Computed values

| Crystal | Space group | System | Theory | Remark | Result |
|---|---|---|---|---|---|
| clean AlN(000-1)-2×2 with Al adatoms | - | neutral As atom on N's site, 1.00 nm² cell | RPBE//r²SCAN+rVV10 | r2SCAN+rVV10 missed its lab check | segregation energy from the fifth atomic plane to a site in the topmost plane that bears an adatom (negative means favourable) -3.36 eV; segregation energy from the fifth atomic layer to a threefold top-layer site (negative if favourable) -2.72 eV; energy of segregation to atomic layer 3 from atomic layer 5 (negative values favor segregation) -1.86 eV |
| amorphous 1:2:1 indium-gallium-zinc oxide | - | random atom, pristine | HSE06 ΔSCF on r²SCAN geometries | not checked against measurements; a learned potential made the glass | In 3d ⟨ΔEb⟩ over 16 sites (zero at the mean In binding energy of the film without defects) 0.05 eV; In 3d binding energy minus its mean over In atoms in the defect-free film, lowest of 16 sites -0.58 eV; In 3d chemical shift with respect to the average In 3d binding energy in the defect-free film, highest of 16 sites 0.62 eV; In 3d XPS BE shift variability between sites (1 SD, n = 16) 0.36 eV; In 3d core-level shift (CLS) averaged over the 8 sites with 5 O as bonded neighbours and referenced to the mean In binding energy in the defect-free film 0.24 eV; In 3d core-level shift (CLS) averaged over the 7 sites with 6 O as bonded neighbours and referenced to the mean In binding energy in the defect-free film -0.14 eV |
| the product complex of the gas-phase ligand exchange Ti(N(CH3)2)2Cl2 + AlCl3 → Ti(N(CH3)2)Cl3 + Al(N(CH3)2)Cl2 | - | singlet | r²SCAN-D4//ωB97X-D3(BJ) | not checked against measurements | enthalpy relative to the separated reactants at 298 K -145.8 kJ mol⁻¹ |
| the gas-phase dissociative electron attachment e⁻ + GaCl3(OMe2) → GaCl2(OMe2) + Cl⁻ | - | - | CCSD(T)//ωB97X-D3(BJ) | not checked against measurements | thermochemical threshold at 0 K 0.97 eV |
| Si diffusing outward at the Rh(110) surface | - | θ = 1.6 Si atoms nm⁻², segregation from the preferred site 2.15–4.3 Å deep to the preferred surface site | BEEF-vdW on rescaled rev-vdW-DF2 geometries | not checked against measurements; metastable, as a structure with a displaced host atom lies over 1 eV lower; a whole plane shifted sideways, so it may depend on the slab's size; the saddle leads to a state with a displaced host atom; not the effective barrier, as the route passes a lower minimum that would trap the atom | transition-state energy relative to the initial state, excluding zero-point energy 0.33 eV |
| amorphous Ga2O3 | - | one triplet O2 molecule, at one cell's lowest site, centred 2.08 Å from the nearest atom of the undisturbed glass, closest contact O to O 2.57 Å | rev-vdW-DF2 on r²SCAN+rVV10 geometries | not checked against measurements; a learned potential made the glass; the search can miss sites where the gas takes an electron or reacts | binding energy of the dissolved species in the host (free gas as zero, negative if bound) 0.93 eV |
| HfF4(100) | - | ligand transfer F* + GaCl3 → Cl* + GaFCl2, which hands Cl to a top Hf atom (originally bonded to 6 F), 1.52 nm² cell | r²SCAN+rVV10 | this method missed its lab check on barriers; a higher saddle may lie on the way | intrinsic barrier from the adsorbed state 0.45 eV; relative energy of the transition state, with the separated reactants as zero -0.92 eV; reverse activation energy from the adsorbed products 0.08 eV; Ea,overall (largest rise from any state to a later one, incl. desorption) 1.96 eV |
| alpha-quartz SiO2 | - | Na–Ge complex (Na_i–Ge_Si), total spin moment of 0 μB in the +1 charge state and 1 μB in the 0 charge state, with a metastable structure in the +1 charge state | r2SCAN meta-GGA | one charge is never the lowest (negative U); one vibration describes it poorly; from an extrapolated curve; such barriers missed their lab check, and real ones can be far lower | classical electron capture barrier at charge +1 from the configuration coordinate diagram 0.12 eV; non-radiative electron-capture barrier by Marcus theory, starting from charge state +1 0.07 eV; Marcus barrier for hole capture in charge state 0 0.31 eV |
| vitreous La2O3 | - | reaction La-O + H2 → La-H + H-O of one molecule with one La-O bond, avg. over 2 typical bond sites | rev-vdW-DF2 on r²SCAN+rVV10 geometries | barely checked against measurements; a learned potential made the glass; probably about 0.2 eV too low, to judge by coupled cluster on molecules; the search is unsure in glasses with a metal; many such bonds gave no path; the molecule may have easier ways to react; at some sites the attacked bond doesn't fully break; the product is barely a minimum; at some sites it includes a lasting rearrangement of the glass | transition-state energy relative to the gas-phase molecule and pristine glass 0.95 eV |
| Zr | P63/mmc | Pt on Zr's site | PBEsol on r²SCAN geometries | not checked against measurements | heat of solution of Pt from bulk platinum -1.26 eV |
| amorphous ternary oxide containing indium and zinc in a mole ratio of 1 to 5 | - | O atom (of a hydroxyl; neighbours Zn at 2.06 Å (which has 4 O), Zn at 2.14 Å (5 O), Zn at 2.15 Å (4 O); H at 0.976 Å; 0.98 Å from the defect) at interstitial H (charge -1; as a hydroxyl; nearest metals Zn at 2.4 Å, Zn at 2.5 Å, Zn at 2.7 Å, Zn at 2.8 Å and In at 2.8 Å) | r2SCAN meta-GGA | such values missed their lab check; a learned potential made the glass; it may ionize in a larger cell; metals trap two of the electrons, and in HSE06 such forms are almost never as stable as charge +1; includes a lasting rearrangement of the glass | C_Q(¹⁷O) -6.01 MHz; asymmetry ηQ of the quadrupole coupling tensor 0.45 |
| MoS2 multilayer of 6 layers in the AbA BcB CaC BcB CaC BcB stacking order | - | stacking sequence read from the bottom up, capital letters denote anions | r²SCAN+rVV10 | - | a (constrained to the monolayer lattice constant aML) 3.171 angstrom; electrostatic potential step Δφ across the slab (vacuum above minus below) -55.7 mV; OOP 2D polarization (positive when pointing up) -0.493 pC/m |
| Ta3N5 | Cmcm | Pd on Ta's site, on the 4c site with 6 N neighbours at a mean 2.08 Å, with chemical potentials relative to the elements of -0.16 eV for Pd and -1.68 eV for Ta | r²SCAN with HSE06 band edges | a lower state may be missing; not checked against measurements | defect formation energy of the -1 charge state for EF at the valence band edge 7.17 eV; defect formation energy of the -2 charge state for EF at the valence band edge 8.57 eV; defect formation energy of the -3 charge state for EF at the valence band edge 10.24 eV |
| non-crystalline HfO2 carrying 6.7 OH per nm² of surface | - | surface O atom (bonded to 3 Hf, and to Hf of the adsorbate; 2.6 Å below the adsorbate-free surface's top heavy atom) beside the adsorbed product of the step O-H* + O-Hf(NEtMe)3* → (O)2Hf(NEtMe)2* + HNEtMe (earlier: Hf(NEtMe)4 binds at O-H and loses NEtMe as HNEtMe), areal coverage of 0.84 per square nanometer | r²SCAN on r²SCAN+rVV10 geometries | one small patch, and a learned potential made the glass; the product may have lower forms | ground-state partial charge on O from Bader analysis -1.35 e; atoms-in-molecules (AIM) charge on O with the core vacancy present and its charge counted -0.83 e |
| decomposition of Al(CH3)2Cl* to Al(CH3)Cl* + CH3* on hfac-covered Al-terminated θ-CuAl2(001) at 2.2 hfac/nm² | - | 1.83 nm² cell, hfac: hexafluoroacetylacetonate | rev-vdW-DF2 | the layer has a lower arrangement that the search missed; counts from the reactant's rearranged layer; the top may be too high, as its layer is in a higher form than the reactant's; the search may have missed a lower arrangement of the layer | TS Al···C distance (bond cleavage) 3.15 angstrom; ν‡ (magnitude of the imaginary frequency, fixed slab) 53 1/cm; net adsorbate charge at the transition state from Bader analysis -0.92 e; zero-point vibrational energy correction to the forward reaction barrier -0.02 eV |
| rock-salt MgO | - | Ti–B complex (Ti_Mg–B_Mg), ground-state structure at each charge state q | DD-r²SCAN | not checked against measurements | lowest eigenvalue of the elastic dipole tensor in charge state +3, with the Fermi level at the VBM (positive for lattice expansion) 3.2 eV; elastic dipole tensor, middle principal component, q = +3, EF at VBM, positive if the defect expands the lattice 5.7 eV; P_max(q = +3, EF = E_VBM), largest eigenvalue of the elastic dipole tensor (positive = expansion) 11.8 eV |